{"compound": "PdAu3Ga6", "space_group": "P3m1", "system": "at 16 GPa", "method": "r2SCAN meta-GGA", "volume [Å³/atom]": 16.3}